Simulation summary

clean β-Si₃N₄(0001) surface, surface N atom (bonded to 2 Si, and to As of the adsorbate; 0.3 Å below the adsorbate-free surface's top heavy atom) beside reacted AsH3 (split into AsH (on N and Si), H (on Si) and H (on N)), coverage = 0.67/nm2 | r2SCAN ΔSCF on r2SCAN+rVV10 geometries (remark: its lab check passed, but had no case like this; the surface is metastable, as it has a lower form; other products may be lower) | N 1s core-level binding energy (CLBE, from the surface's pre-adsorption vacuum level, aligned to one measured peak) 402.35 eV | N 1s relative binding energy (substrate line set to zero) -0.29 eV | N 1s CLS in the initial-state approximation, relative to the substrate peak -0.08 eV | N 1s XPS shift due to final-state effects, measured from the substrate's own peak -0.21 eV
rutile (titania), Cr-for-Ti substitution, charge +1, spin 1/2, about C1 symmetry, nucleus: O with 1 Cr at 1.90 Å and 2 Ti at 1.92 to 2.07 Å, 1.9 Å from the atom with the most spin | r2SCAN on HSE06 geometries | e²qQ/h for ¹⁷O -2.95 MHz | Voronoi spin population of the atom 0.002 electrons
an O vacancy near the interface of HfSiO4 on Si(001), 0.8 Å into the amorphous HfSiO4 from interface 1, the upper (001) face of Si against HfSiO4, at a site bonded to 2 Si | HSE06 (remark: one site in one model) | M_tot (spin) for charge state +1 1 μB | shortest Si-Si distance across the vacancy in charge state +1 4.29 Å | maximum on-site spin moment from Hirshfeld partitioning, on Si, charge state +1 0.59 μB
cyclopentadiene on the Ir(100) surface | RPBE//rev-vdW-DF2 (remark: the same calculation in rev-vdW-DF2 missed its lab check on binding energies) | ΔG_ads (harmonic approximation, 200 °C, 10 Pa) -0.18 eV | ΔG_ads (harmonic approximation, 300 °C, 10 Pa) 0.12 eV | ΔG_ads (harmonic approximation, 400 °C, 10 Pa) 0.41 eV
m-zirconium oxide, Sc-for-Zr substitution | DD-RSH-CAM | shortest Sc–O bond length, q = +1 2.07 Å | Sc displacement from the ideal lattice site, charge state +1 0.22 Å
α-cristobalite SiO2(101) with 4.9 single silanols per nm², band of the O-H stretch of weakly hydrogen-bonded OH bonded to Si (one mode per cell) at the reacting site after the step Hf-O-H* + SiMe3(NMe2) → Hf-O-SiMe3* + HNMe2 (earlier: HfCl4 binds at O-H and loses Cl as HCl, then H2O replaces the grafted group's Cl with OH, releasing HCl (three times)), 1.6 nm² cell | rev-vdW-DF2 (remark: such values missed their lab check in r2SCAN+rVV10; another conformer than in r2SCAN+rVV10; the product may have lower forms) | harmonic vibrational wavenumber ν̃ 3544 cm-1
gas-phase reaction of platinum acetylacetonate, Pt(acac)2, with CH₃ to form Pt(CH₃C(O)CHC(CH₂)O)(acac) and CH₄, acac: acetylacetonate | ωB97M-V//ωB97X-D3(BJ) (remark: this method missed its lab check on transition metals' reaction enthalpies) | enthalpy change from reactants to products at 298 K -43.4 kJ mol⁻¹ | Gibbs free energy change for the reaction at 100 °C and 1 bar -43.3 kJ mol⁻¹ | Gibbs free energy change for the reaction at 200 °C and 1 bar -43.3 kJ mol⁻¹ | Gibbs free energy change for the reaction at 300 °C and 1 bar -43.4 kJ mol⁻¹ | Gibbs free energy change for the reaction at 400 °C and 1 bar -43.4 kJ mol⁻¹
threefold-coordinated Si atom with one dangling bond and three O neighbours, near the interface between SiO₂ and Si₀.₇₅Ge₀.₂₅(001) strained to the Si lattice, 3.6 Å into the amorphous SiO2 from interface 2, total charge 0, reaction: Si-H + NH3 → Si-NH2 + H2 | r2SCAN+rVV10 (remark: one path at one site in one model; the products have a lower arrangement; not checked against measurements) | final-state energy E_FS measured from the neutral passivated site and gas-phase NH₃ at infinite separation -0.54 eV
the aqueous cleavage of the Si-C bond of Si(OH)3-CH2Si(OH)3 (a cluster model of SiC or SiCO) by HF, 3 further explicit waters, etchant at 1 mol/L, associative path | ωB97M-V/SMD//B3LYP-D4 (remark: this method missed its lab check) | ΔG_RC relative to isolated reactants (T = 25 °C) 23.8 kJ mol⁻¹ | Gibbs energy of activation for TS1 measured from the separated reactants (Si-F formation and H transfer, 25 °C) 70.5 kJ mol⁻¹ | ΔG of the adduct intermediate with respect to the separate reactants at 25 °C 60.0 kJ mol⁻¹ | ΔG‡ of TS2 for Si–C cleavage with 3 H transfers at 25 °C, measured from the separated reactants 147.8 kJ mol⁻¹ | Gibbs energy ΔG of the post-reactive complex relative to the reactants at infinite separation (25 °C) -87.5 kJ mol⁻¹
IrSi (space group Pnma), Pt migration by the vacancy mechanism, on Si's site, paired with a vacancy of Si, axes b < a < c | RPBE on r2SCAN geometries (remark: not checked against measurements; an upper bound; activation energies built on it missed their lab check) | migration energy along [010] 0.72 eV | upper-bound activation energy for migration in three dimensions 1.79 eV | highest saddle-point energy for solute jumps, relative to the most stable solute–vacancy pair 0.18 eV
In-Ga-Zn oxide (amorphous, 3:1:1 metal atomic ratio), hydroxyl's H at interstitial H (charge +1) | r2SCAN (remark: such values missed their lab check, which had only other elements; a learned potential made the glass; some sites aren't minima in HSE06; some sites include a lasting rearrangement of the glass) | average absolute value of C_Q(²H) across 32 sites 0.243 MHz | smallest ²H NMR quadrupolar coupling magnitude C_Q in a set of 32 sites 0.141 MHz | upper end of the range of ²H C_Q magnitudes at 32 sites 0.302 MHz | 1σ spread in the magnitude of C_Q(²H) across 32 sites 0.040 MHz | arithmetic mean of the ²H C_Q magnitudes at the 5 sites where the O carrying the H is bound to 2 In and 1 Zn 0.262 MHz | ²H NQCC magnitude abs(C_Q), averaged over the 13 sites where its O is bonded to 3 In 0.239 MHz
amorphous In-Ga-Zn oxide (In:Ga:Zn = 1:3:6), O atom (bonded to 1 In and 3 Zn; 3.92 Å from the defect) at interstitial H (charge -1; as H on metal; nearest metals Zn at 1.6 Å, Zn at 1.9 Å, Zn at 2.7 Å, Ga at 2.9 Å and Zn at 3.3 Å) | LAK on r2SCAN geometries (remark: such values missed their lab check; a learned potential made the glass; usually not the lowest form at this charge; includes a lasting rearrangement of the glass) | oxygen-17 quadrupolar coupling C_Q 2.82 MHz
boundary diffusion of Ag in hcp Ru along the (101̄2)[12̄10] symmetric tilt boundary | r2SCAN (remark: this method missed its lab check) | [12̄10] diffusion activation energy, migration plus any defect formation 3.68 eV | [101̄1̄] diffusion activation energy, migration plus any defect formation 4.35 eV | change in diffusion activation energy from bulk to boundary (direction of lowest activation energy) -1.12 eV | effective boundary activation energy with segregation, Q_gb + E_seg, minus the bulk activation energy (lowest-Q direction) -1.75 eV
IrO2 (space group P42/mnm), Os migration by the vacancy mechanism, on Ir's site, paired with a vacancy of Ir, rich limits set by the pure elements or spontaneous vacancies, ignoring other compounds | r2SCAN (remark: this method missed its lab check; diffusion in real samples may be far faster) | Q with thermal equilibrium vacancies (Ir-rich limit) 8.53 eV | Q with thermal equilibrium vacancies (O-rich limit) 5.68 eV
Si₂N₂O (disilicon dinitride oxide) (space group Cmc2₁), Co-for-Si substitution, charge 0, spin 5/2, about C1 symmetry, nucleus: Co with 1 O at 1.78 Å and 3 N at 1.81 to 1.84 Å, part of the defect and with the most spin | r2SCAN on HSE06 geometries (remark: transition-metal guests' couplings missed their lab check; the orbital term is left out, and may be large; in a test radical the isotropic part was over 25% off the all-electron value) | isotropic HFC a_iso for cobalt-59 -108 MHz | anisotropic ⁵⁹Co hyperfine parameter b (A∥ = a + 2b) -3.75 MHz
cubic indium(III) phosphide (space group F4̄3m), N-for-P substitution next to a vacant P site, charge 0, spin 1/2, about C1 symmetry, nucleus: In with 3 P at 2.58 to 2.66 Å and 1 In at 3.24 Å, 4.24 Å from the atom with the most spin | PBEsol on HSE06 geometries (remark: this charge is never the stable one; the isotropic part lacks core polarization) | Fermi contact hyperfine parameter a of ¹¹⁵In 651 MHz | anisotropic ¹¹⁵In hyperfine interaction constant b (A∥ = a + 2b) 15.8 MHz
InGaZnO₄ glass, one Ne atom, lowest-energy solute site in one amorphous cell, centred 2.15 Å from the nearest atom of the solute-free host, minimum solute–host separation r(Ne–O) = 2.40 Å | rev-vdW-DF2 on r2SCAN+rVV10 geometries (remark: not checked against measurements; a learned potential made the glass) | E_sol (vs. free gas, < 0 if bound) 0.84 eV
outward diffusion of F at the Al-terminated θ-CuAl2(001) surface, the most weakly bound atom of an adsorbed layer of 9.6 F atoms/nm² (7 per cell), with the others left on the surface, from its most stable site up to 2.15 Å deep to that on the surface | rev-vdW-DF2 (remark: not checked against measurements; the layer reconstructs the surface, and other reconstructions may be lower; a whole plane shifted sideways, so it may depend on the slab's size; metastable, as a structure with a displaced host atom lies lower; the saddle leads to a state with a displaced host atom) | overall electronic energy barrier (w/o ZPVE) 0.35 eV | ZPE correction to E_a -0.01 eV
reaction Al(C2H5)(Cp)* → Al(C2H5)* + (Cp)* on Al-terminated D023-ZrAl3(110) | rev-vdW-DF2 (remark: this method puts whole depositions too far uphill) | reaction energy relative to isolated adsorbed species, without coadsorbate interactions -0.27 eV
tetragonal germanium oxide, Hg-for-Ge substitution, spin magnetic moments of 0 and 1 μB in charge states +2 and +1, respectively | DD-r2SCAN (remark: such barriers missed their lab check, and real ones can be far lower) | E_b,p (classical, CC diagram, q = +1 before capture) 0.05 eV | activation barrier for capture of a hole at charge +1, Marcus model 0.05 eV
interstitial O near the interface of amorphous HfO2 on monolayer MoS2, 3.7 Å into the amorphous HfO2 from interface 2, bonded to 1 Hf + 1 O at charge +1, bonded to 3 Hf at charge -2 | TASK (remark: one site in one model; the defect moves or rebonds away from this site; its depth differs with its charge; the same calculation in HSE06 missed its lab check) | Fermi level at the 0/-2 charge-state crossover, relative to the monolayer MoS₂ VBM 1.03 eV
aqueous conversion of [Ce(H2PO4)2(H2O)6]⁺ (square antiprismatic, doublet, ligand bound by 2 phosphoryl O, protonated at phosphoryl O ×4) to [Ce(H2PO4)2(H2O)7]⁺ (tricapped trigonal prismatic, doublet, ligand bound by 2 phosphoryl O, protonated at phosphoryl O ×4), balanced by liquid water; ligand, in any protonation state: phosphate | r2SCAN-D4/SMD//B3LYP-D4 with no outer waters (remark: not checked against measurements; Ce's f orbital was held fixed, which can move it by several kJ/mol) | Gibbs energy change under standard-state conditions at 25 °C 2.3 kJ mol⁻¹
clean α-Al₂O₃(0001), N atom (bonded to C and Ta) of intact adsorbed Ta(NtBu)(NEt2)3, coverage = 0.73/nm2 | r2SCAN ΔSCF on r2SCAN+rVV10 geometries (remark: its lab check passed, but had no case like this; partly dissociated, with a bond stretched by over 18%) | N 1s core-level binding energy (CLBE, from the surface's pre-adsorption vacuum level, aligned to one measured peak) 402.25 eV
outward migration of atomic boron at the silicon-terminated (021) surface of ZrSi₂, lattice axes ordered c < a < b, 1.6 B/nm², outward from the preferred site in the top 2.58 Å to the preferred surface site | BEEF-vdW + harmonic transition-state theory on rescaled rev-vdW-DF2 geometries and vibrations (remark: not checked against measurements; metastable, as a structure with a displaced host atom lies lower; the saddle leads to a state with a displaced host atom) | log₁₀(k/s⁻¹) at 200 °C 8.5 | log₁₀(k/s⁻¹) at 300 °C 9.3 | log₁₀(k/s⁻¹) at 400 °C 9.8